formula	symmetry	system	functional	remark	DOS near EF (about ±0.4 eV) [states/eV per atom]
V3CaSb4	Fmmm	Sn_Sb (6-fold site), 1 in every 16 substituted	HSE06	doubtful: the cell isn't fully relaxed	0.538